Task: estimate the ωB97M-V//r2SCAN+rVV10 result for the reaction Hf(NMe2)4 → HfC8H24N4(H)* (in which the surface's O-H bond parts, with what it took from the surface in brackets; Hf(NMe2)4 = tetrakis(dimethylamido)hafnium) at a full inhibitor layer of phenylphosphonic acid (bound by PhPO3H2 + OH* → PC6H5O3* + H* + H2O; 3.3 per nm²) on a-HfO$_2$ (6.7 OH/nm²) (surface cell area 1.19 nm²) (remark: not checked against measurements; one patch of a glass that a learned potential made).
Answer: transition-state energy (relative to the separated reactants) 0.10 eV, activation barrier (from the adsorbed state) 1.28 eV and reaction energy (from the separated reactants to the adsorbed products) -0.66 eV

Q: What does r2SCAN+rVV10 give for the reaction [C2H5S2]* + Ru(tmm)(CO)3 → [C2H5S2]Ru(tmm)(CO)2* + CO (Ru(tmm)(CO)3 = tricarbonyl(trimethylenemethane)ruthenium) at a full inhibitor layer of 1,2-ethanedithiol (bound by ethanedithiol → C2H5S2* + ½ H2; 3.4 per nm²) on clean TiN (100) facet (surface cell area 1.78 nm²) (remark: not checked against measurements; an unconfirmed saddle; its electronic state is in doubt; the reference layer relaxed to a lower form)?
A: The transition-state energy (relative to the separated reactants) is 1.17 eV and the activation barrier (from the adsorbed state) is 1.69 eV.

Q: What does rev-vdW-DF2//r2SCAN+rVV10 give for the reaction [C6H12BO2]* + Ru(EtCp)2 → EtCp* + [C6H12BO2]Ru(EtCp)* (Ru(EtCp)2 = bis(ethylcyclopentadienyl)ruthenium) at a full inhibitor layer of pinacolborane (bound by HBpin → BC6H12O2* + ½ H2; 2.5 per nm²) on clean (0001) facet of Ru (surface cell area 1.57 nm²) (remark: not checked against measurements; from a constrained structure, not a true saddle)?
A: The transition-state energy (relative to the separated reactants) is 5.98 eV and the activation barrier (from the adsorbed state) is 6.53 eV.